Computed values

Calculations on TiMo$_3$CN$_3$ in #156 with AM05 yield a density of states within about 0.4 eV of the Fermi energy of 0.470 states/eV per atom, a spin polarization near the Fermi level of -2.97 % and a highest spin moment of any atom of 0.231 μ_B.